Simulation summary

wurtzite GaAs (#186) by MACE-MPA-0 (machine-learned potential) => Hill shear modulus 31.76 GPa, Hill-averaged Young's modulus 82.07 GPa, elastic stiffness constant C11 110.8 GPa, elastic stiffness constant C12 50.30 GPa, elastic stiffness constant C13 32.57 GPa, elastic stiffness constant C33 140.7 GPa; vs experimental value: GaAs (F-43m): Young's modulus 118 GPa; GaAs (phase not stated): shear modulus 46.6 GPa (isotropic average)
In2CuSn (#12) by PBE (remark: doubtful: it includes the strain energy of another functional's geometry) => formation energy from the elements 0.13 eV/atom
langasite-type Ba3Ga3Si2NbO14, +3.6% shear strain between [1-100] and [0001] by PET-OMat-S (machine-learned potential) => strain energy per atom 2.984 meV per atom, stress in shear 1.777 GPa
CoAgCu3 (I4mm), +1.6% biaxial strain in the (001) plane, other dimensions held by PBEsol => N(E) within ~0.2 eV of E_F 0.712 states/eV per atom, spin polarisation of the electronic states near the Fermi level -61.19 %, largest local magnetic moment (spin contribution) 1.593 μ_B, strain energy per atom 6.232 meV per atom, mean in-plane stress σ_∥ (positive = tensile) 5.148 GPa
cubic BaZrO3 by GLLB-SC (remark: doubtful) => direction-averaged hole mass m_h (harmonic mean) 1.536 m_0
MnZnTe3O8 (#5) by r2SCAN => largest local magnetic moment (spin contribution) 4.530 μ_B
Hg4Cr2As3I3 (#6), -1.5% biaxial strain in the (100) plane by PET-OMat-S (machine-learned potential) => strain energy per atom 1.314 meV per atom, mean in-plane stress σ_∥ (positive = tensile) -0.422 GPa
ZrTi3Si4 (#25) by PBE => V/N 15.8 Å³/atom